First-principles data

IrCuAl2 in P4/mmm, No. 123
functional: DFT (PBE)
volume per atom: 13.5 Å³ per atom